| crystal | space group | method | elastic stiffness constant C33 [GPa] | elastic stiffness constant C44 [GPa] | VRH Poisson's ratio | polycrystalline P-wave velocity [km/s] | transverse sound velocity v_t of the polycrystalline aggregate [km/s] | Θ_D (elastic) [K] |
|---|---|---|---|---|---|---|---|---|
| Sc4RhPd2Ga | R-3m | PBEsol | 191.8 | 35.53 | 0.351 | 5.049 | 2.421 | 312.8 |